Simulation summary

A15 AlMo3, Ag atom occupying a Mo lattice site, 1 of 24 replaced | DFT-r2SCAN | average DOS within approximately ±0.4 eV of the Fermi level 0.516 states/eV per atom
L12 Co3V, Ti atom occupying a vanadium lattice site, 1 of 8 replaced | MVS | average DOS within approximately ±0.4 eV of the Fermi level 1.112 states/eV per atom